First-principles data

| Compound | System | Method | Remark | Result |
|---|---|---|---|---|
| near-interface Si vacancy bearing 2 H atoms in the Si4O5N2/Si(001) stack | 3.4 Å into the Si from interface 1 | TASK | one site in one model; the same calculation in HSE06 missed its lab check | thermodynamic charge-state transition energy (0/-1) from the top of the silicon valence band 0.80 eV |
| near-interfacial nitrogen vacancy in the Si3N4/Si(001) system | 3.7 Å into the amorphous Si3N4 from interface 1 | DFT-r2SCAN | one site in one model; the same calculation in HSE06 missed its lab check | thermodynamic charge-state transition energy (+1/0) from the top of the silicon valence band 0.16 eV; thermodynamic charge-state transition energy (0/-1) from the top of the silicon valence band 0.51 eV |
| a Si vacancy near the interface of SiO2 on Si(111) | 1.5 Å into the Si from interface 2, at a site bonded to 4 Si | DFT-HSE06 | one site in one model; one charge is only metastable; a nearby site is lower; a lower state of another sort isn't counted; includes a wider rearrangement of the stack; the carrier is trapped on other atoms nearby; this method missed its lab check | thermodynamic charge-state transition energy (-1/-2) from the top of the silicon valence band 1.62 eV; EC − Et (-1/-2, Si) -0.49 eV; defect level (-1/-2) above EV of a-SiO2 5.27 eV; separation between the amorphous SiO2 conduction-band edge and the -1/-2 trap level, EC − Et 2.21 eV |
| V_O–2H complex near the HfSiO4/Si(001) interface | 0.4 Å into the amorphous HfSiO4 from interface 1, the upper (001) face of Si against HfSiO4 | HISS | one site in one model; one charge is only metastable; its depth differs with its charge; the same calculation in HSE06 missed its lab check | thermodynamic charge-state transition energy (+2/+1) from the top of the silicon valence band 1.59 eV |
| a Si vacancy with added H near the interface of HfO2 on Si(001) | 3.1 Å into the Si from interface 1, the upper (001) face of Si against HfO2 | DFT-HSE06 | one site in one model; a metastable level; this method missed its lab check | thermodynamic charge-state transition energy (0/-1) from the top of the silicon valence band 0.74 eV |
| interstitial O near the Si(001)/Al2O3 interface | 0.6 Å into the Si from interface 2, the lower (001) face of Si against Al2O3, bonded to 2 Si at charge 0, bonded to 2 Al at charge -2 | DFT-HSE06 | one site in one model; a metastable level; not converged with the cell's size; its depth differs with its charge; this method missed its lab check | thermodynamic charge-state transition energy (-1/-2) from the top of the silicon valence band 0.57 eV; EC − Et (-1/-2, Si) 0.56 eV; defect level (-1/-2) above EV of a-Al2O3 4.00 eV; separation between the amorphous Al2O3 conduction-band edge and the -1/-2 trap level, EC − Et 1.44 eV |